Ti2PdNiSi4 [Pm, No. 6] / PET-OMat-S (machine-learned potential) / shear modulus (VRH average): 46.50 GPa / Young's modulus E in the Hill approximation: 125.8 GPa / Hill-averaged Poisson ratio: 0.353 / isotropic aggregate VP: 6.146 km/s / shear sound speed (polycrystalline): 2.928 km/s / elastic-constant Debye temperature TD: 404.2 K
magnesium oxide [P4_2/mnm, No. 136], cell parameters taken from ZnO / DFT (PBEsol) / shear modulus (VRH average): 37.36 GPa / Young's modulus E in the Hill approximation: 101.1 GPa / elastic stiffness c11: 129.4 GPa / elastic stiffness c12: 99.76 GPa / elastic stiffness c13: 97.06 GPa; vs measured: unstrained MgO (Fm-3m): shear modulus = 128 GPa, Young's modulus = 303.4 GPa (ceramic)
w-BN [P63mc] / PET-MAD-S 1.6+D3(BJ) (machine-learned potential) / shear modulus (VRH average): 381.1 GPa / Young's modulus E in the Hill approximation: 850.4 GPa / elastic stiffness c11: 926.3 GPa / elastic stiffness c12: 128.3 GPa / elastic stiffness c13: 43.10 GPa / elastic stiffness c33: 1039 GPa; vs measured: BN (cubic, F-43m): shear modulus = 405 GPa (polycrystal, 298 K); BN (hexagonal, P63/mmc): Young's modulus = 35 GPa (ceramic, hot-pressed, perpendicular to pressing direction)
Al2NP [P3m1, No. 156] / DFT (LDA) / shear modulus (VRH average): 57.94 GPa / Young's modulus E in the Hill approximation: 150.0 GPa / elastic stiffness c11: 194.5 GPa / elastic stiffness c12: 81.76 GPa / elastic stiffness c13: 72.35 GPa / elastic stiffness c33: 259.5 GPa